Simulation summary

With r2SCAN meta-GGA, we obtain for PdAuBi [I4mm] a Drude plasma frequency of 6.57 eV, an RMS Fermi velocity of 9.54 ×10⁵ m/s, a resistivity–mean free path product (ρλ) of 11.2 ×10⁻¹⁶ Ω m², a smallest principal plasma frequency of 6.20 eV, a ħω_p (max) of 6.75 eV and an electrical resistivity times electron mean free path (ρ·λ) for transport along the best axis of 10.8 ×10⁻¹⁶ Ω m². Calculations on Ba2Pt2In3 [C2/m] with r2SCAN meta-GGA yield a Drude plasma frequency of 3.54 eV, an RMS Fermi velocity of 4.88 ×10⁵ m/s, a resistivity–mean free path product (ρλ) of 21.2 ×10⁻¹⁶ Ω m², a smallest principal plasma frequency of 2.60 eV, a ħω_p (max) of 4.42 eV and an electrical resistivity times electron mean free path (ρ·λ) for transport along the best axis of 14.9 ×10⁻¹⁶ Ω m². Calculations on VMnB4 [I-4m2] with r2SCAN meta-GGA yield a Drude plasma frequency of 2.73 eV, an RMS Fermi velocity of 2.36 ×10⁵ m/s, a resistivity–mean free path product (ρλ) of 16.7 ×10⁻¹⁶ Ω m², a smallest principal plasma frequency of 2.01 eV, a ħω_p (max) of 3.03 eV and an electrical resistivity times electron mean free path (ρ·λ) for transport along the best axis of 13.9 ×10⁻¹⁶ Ω m². Calculations on NiPt [P-6m2] with r2SCAN meta-GGA yield a Drude plasma frequency of 6.24 eV, an RMS Fermi velocity of 4.12 ×10⁵ m/s, a resistivity–mean free path product (ρλ) of 7.26 ×10⁻¹⁶ Ω m², a smallest principal plasma frequency of 4.93 eV, a ħω_p (max) of 6.79 eV and an electrical resistivity times electron mean free path (ρ·λ) for transport along the best axis of 6.90 ×10⁻¹⁶ Ω m². Calculations on Er3Pt [Pnma] with r2SCAN meta-GGA yield a Drude plasma frequency of 1.96 eV, an RMS Fermi velocity of 2.07 ×10⁵ m/s, a resistivity–mean free path product (ρλ) of 28.9 ×10⁻¹⁶ Ω m², a smallest principal plasma frequency of 1.90 eV, a ħω_p (max) of 2.04 eV and an electrical resistivity times electron mean free path (ρ·λ) for transport along the best axis of 25.2 ×10⁻¹⁶ Ω m². Calculations on CaLaNi2 [Amm2] with r2SCAN meta-GGA yield a Drude plasma frequency of 3.51 eV, an RMS Fermi velocity of 3.86 ×10⁵ m/s, a resistivity–mean free path product (ρλ) of 16.2 ×10⁻¹⁶ Ω m², a smallest principal plasma frequency of 2.90 eV, a ħω_p (max) of 3.88 eV and an electrical resistivity times electron mean free path (ρ·λ) for transport along the best axis of 13.8 ×10⁻¹⁶ Ω m². Calculations on CaPt5P2 [Immm] with r2SCAN meta-GGA yield a Drude plasma frequency of 2.76 eV, an RMS Fermi velocity of 2.99 ×10⁵ m/s, a resistivity–mean free path product (ρλ) of 22.4 ×10⁻¹⁶ Ω m², a smallest principal plasma frequency of 2.59 eV, a ħω_p (max) of 2.88 eV and an electrical resistivity times electron mean free path (ρ·λ) for transport along the best axis of 21.8 ×10⁻¹⁶ Ω m². Calculations on Y2RhCu3Ge4 [P-4m2] with r2SCAN meta-GGA yield a Drude plasma frequency of 4.83 eV, an RMS Fermi velocity of 6.00 ×10⁵ m/s, a resistivity–mean free path product (ρλ) of 13.6 ×10⁻¹⁶ Ω m², a smallest principal plasma frequency of 4.32 eV, a ħω_p (max) of 5.06 eV and an electrical resistivity times electron mean free path (ρ·λ) for transport along the best axis of 12.3 ×10⁻¹⁶ Ω m². With r2SCAN meta-GGA, we obtain for Mg3Au3Ga8 [Immm] a Drude plasma frequency of 4.64 eV, an RMS Fermi velocity of 8.58 ×10⁵ m/s, a resistivity–mean free path product (ρλ) of 21.0 ×10⁻¹⁶ Ω m², a smallest principal plasma frequency of 4.00 eV, a ħω_p (max) of 5.55 eV and an electrical resistivity times electron mean free path (ρ·λ) for transport along the best axis of 15.5 ×10⁻¹⁶ Ω m². Calculations on Ba6IrPtAu2 [R3] with r2SCAN meta-GGA yield a Drude plasma frequency of 2.01 eV, an RMS Fermi velocity of 2.94 ×10⁵ m/s, a resistivity–mean free path product (ρλ) of 39.2 ×10⁻¹⁶ Ω m², a smallest principal plasma frequency of 1.96 eV, a ħω_p (max) of 2.11 eV and an electrical resistivity times electron mean free path (ρ·λ) for transport along the best axis of 38.9 ×10⁻¹⁶ Ω m². Calculations on La12Co6Al [Im-3] with r2SCAN meta-GGA yield a Drude plasma frequency of 1.77 eV, an RMS Fermi velocity of 1.99 ×10⁵ m/s, a resistivity–mean free path product (ρλ) of 34.5 ×10⁻¹⁶ Ω m² and a spin polarization of the current of 6 %. Calculations on BaPtSb [P63/mmc] with r2SCAN+rVV10 yield a Drude plasma frequency of 4.30 eV, an RMS Fermi velocity of 4.60 ×10⁵ m/s, a resistivity–mean free path product (ρλ) of 16.2 ×10⁻¹⁶ Ω m², a smallest principal plasma frequency of 1.18 eV, a ħω_p (max) of 5.20 eV and an electrical resistivity times electron mean free path (ρ·λ) for transport along the best axis of 11.4 ×10⁻¹⁶ Ω m².